Cr₂CaSe₄ in P2/m, monoclinic by r2SCAN meta-GGA -> electron mass (along b) 0.42 m_e, electron mass (at 8° from [101]) 0.57 m_e, electron mass (at 3° from [10−1]) 1.4 m_e
Cs3Sm3ZrS8 in R-3m by r2SCAN+rVV10 -> electron mass (in the ab plane) 0.53 m_e, electron mass (along c) 1.0 m_e
Ni2In-type strontium fluoride in P6₃/mmc, hexagonal by r2SCAN meta-GGA -> electron mass (in the ab plane) 0.68 m_e, electron mass (along c) 0.35 m_e
Sn₂HfRa₃O₉ in P-3m1, trigonal by r2SCAN meta-GGA -> electron mass (in the ab plane) 0.28 m_e, electron mass (along c) 0.34 m_e
C₁₅H₁₀BBrF₂N₂ in P-1, triclinic by r2SCAN+rVV10 -> electron mass (along b) 1.5 m_e, electron mass (at 12° from [101]) 17 m_e, electron mass (at 25° from [10−1]) 38 m_e
Li8PbO6 in R-3 by r2SCAN meta-GGA -> electron mass (in the ab plane) 0.83 m_e, electron mass (along c) 0.69 m_e
TbRhO3 in Pnma by r2SCAN meta-GGA -> electron mass (along a) 1.8 m_e, electron mass (along c) 2.0 m_e
Co2(CO3)Cl2 in P21/m by r2SCAN+U+rVV10 -> electron mass (along b) 14 m_e
MnSn2S3 in Pnma by r2SCAN+rVV10 -> electron mass (along b) 0.33 m_e, electron mass (along a) 0.35 m_e, electron mass (along c) 1.2 m_e
C₂₀H₁₂F₆O₄ in P-1, triclinic by r2SCAN+rVV10 -> electron mass (along a) 2.0 m_e
PbRb₃F₇ in Cm, monoclinic by r2SCAN meta-GGA -> electron mass (at 14° from [101]) 1.2 m_e, electron mass (along b) 1.2 m_e, electron mass (at 6° from [10−1]) 1.3 m_e
V₅Ti₃MgO₁₆ in P1, triclinic by r2SCAN+U -> electron mass (at 6° from a) 1.5 m_e, electron mass (at 6° from the normal to the ac plane) 7.1 m_e